DFT results

Task: estimate the DFT-PBE result for a neutral Ge vacancy (site 10 of 15) in Ge15Si (space group P3m1) (48-atom cell).
Answer: theoretical ε(lowest unoccupied) − ε(highest occupied) 0.000 eV

Task: estimate the DFT-HSE06 result for an O atom occupying a F lattice site in Cs₂F₆Ti (space group P3̄m1) (8.33% O-doped).
Answer: theoretical ε(lowest unoccupied) − ε(highest occupied) 3.421 eV, total spin magnetic moment of the cell 1 μB and max. atomic spin moment ms 0.755 μB

Q: What does PBEsol+D3 give for Cl substituting for S (site 2 of 3) in Sb2STe2 (space group P3m1) (1 in 9)?
A: The theoretical ε(lowest unoccupied) − ε(highest occupied) is 0.000 eV.

Q: What does HSE06@PBE give for BiSb3Se2Te4 (space group Cm)?
A: The theoretical ε(lowest unoccupied) − ε(highest occupied) is 0.021 eV.